Computed values

Q: What does BLYP give for Mg6SeO5 in #157?
A: The mixing energy relative to MgSe and MgO in the P63mc structure is 74.55 meV atom⁻¹.